tetragonal Sc$_{2}$MnAuC (P4/mmm), at 4 GPa / MACE-MPA-0 (machine-learned potential) (remark: not the ground state) / lowest zone-center optical phonon frequency (negative if imaginary): 64.01 1/cm
HfTa2N (P4/nmm) / HSE06 / lowest zone-center optical phonon frequency (negative if imaginary): 75.70 1/cm
tetragonal SrLi$_{2}$SiTe$_{4}$ (I-42m), +2.4% biaxial strain in the (001) plane / PBEsol+D3(BJ) / lowest zone-center optical phonon frequency (negative if imaginary): 47.70 1/cm
monoclinic SrCa$_{5}$Te$_{6}$ (C2/m) / PET-OMat-S (machine-learned potential) / lowest zone-center optical phonon frequency (negative if imaginary): 67.51 1/cm / isotropic average of the lattice thermal conductivity tensor at 300 K: 4.786 W m⁻¹ K⁻¹ / isotopically pure lattice thermal conductivity κ$_{pure}$ at 300 K, averaged over x, y and z: 4.876 W m⁻¹ K⁻¹
rhombohedral SrMgCuGa (R3m) / MACE-MPA-0 (machine-learned potential) / lowest zone-center optical phonon frequency (negative if imaginary): 67.69 1/cm
orthorhombic Hf$_{6}$Nb$_{2}$CrIn$_{3}$ (Cmmm) / PET-OMat-S (machine-learned potential) / lowest zone-center optical phonon frequency (negative if imaginary): 53.27 1/cm
rhombohedral BeZn$_{4}$SeTe$_{4}$ (R3m) / PBEsol / lowest zone-center optical phonon frequency (negative if imaginary): 31.70 1/cm
rhombohedral Au$_{2}$SnSb (R-3m) / PBEsol / lowest zone-center optical phonon frequency (negative if imaginary): 82.00 1/cm / 300 K lattice-scattering resistivity in the basal plane: 10.93 micro-ohm cm / c-axis resistivity due to electron-phonon scattering at 300 K: 13.69 micro-ohm cm / λ: 0.716 / mean free path l$_{e}$ of conduction electrons at 300 K: 7.782 nm
monoclinic Ag$_{2}$Ga$_{2}$S$_{3}$Te (C2), +1.5% biaxial strain in the (010) plane / revPBE0 / lowest zone-center optical phonon frequency (negative if imaginary): 34.41 1/cm
trigonal Ca$_{2}$Al$_{2}$S$_{2}$Se$_{3}$ (P-3m1) / LDA / lowest zone-center optical phonon frequency (negative if imaginary): 39.19 1/cm
Hf3Si2 (P4/mbm), -3% biaxial strain in the (110) plane / r2SCAN / lowest zone-center optical phonon frequency (negative if imaginary): 104.5 1/cm
trigonal Cu$_{3}$Co$_{4}$Ge$_{2}$ (P-3m1) / r2SCAN (remark: doubtful) / lowest zone-center optical phonon frequency (negative if imaginary): 94.60 1/cm